When the reaction Mo(acac)2* + H* → Mo(acac)* + Hacac* on Mo(111) (Hacac: acetylacetone (enol), acac: acetylacetonate) is calculated with optB88-vdW//rev-vdW-DF2 (remark: the same calculation in rev-vdW-DF2 missed its lab check; a much lower path may exist; only an estimate, as no saddle converged), the activation barrier from the separately adsorbed reactants is 4.12 eV.

When the Langmuir–Hinshelwood step H₂O₂* + Cl* → OOH* + HCl* on the (111) surface of Ir precovered with 7.8 Cl per nm² (slab area 1.03 × 10⁻¹⁴ cm² per cell) is calculated with RPBE//rev-vdW-DF2 (remark: the layer rearranges into a higher form than its reference, and a lower one may exist; the barrier may be too high, as the path starts above the reactants' lowest state; the saddle has no imaginary mode on a rigid slab; the search may have missed a lower arrangement of the layer; the saddle is mainly another motion than the bond's breaking; a reactant or product has no intact minimum), the activation barrier from the separately adsorbed reactants is 1.16 eV.

When the reaction Al(CH3CH(CH2)CH3)2* + Ni(tmeda)Cl2* → Al(CH3CH(CH2)CH3)2Cl* + Ni(tmeda)Cl* on Al/Ni-terminated NiAl(110) (tmeda: tetramethylethylenediamine) is calculated with optB88-vdW//rev-vdW-DF2 (remark: the same calculation in rev-vdW-DF2 missed its lab check; the path may rise further; only an estimate, as no saddle converged; further bonds break past the saddle), the activation barrier from the separately adsorbed reactants is 0.24 eV.

We ran rev-vdW-DF2 on the reaction Co(iPr-amd)2* + O* → Co(iPr-amd)* + CH3CH(CH3)NC(CH3)(O)NCH(CH3)CH3* on Co(0001) (iPr-amd: N,N'-diisopropylacetamidinate) (remark: this method missed its lab check; close to its periodic image, so may depend on the cell's size; the barrier may be too low, as DFT didn't follow the whole path; the barrier may be far too high, as the path may not begin at the reactant's lowest pose; only an estimate, as no saddle converged) and found that its activation barrier from the separately adsorbed reactants is 2.36 eV.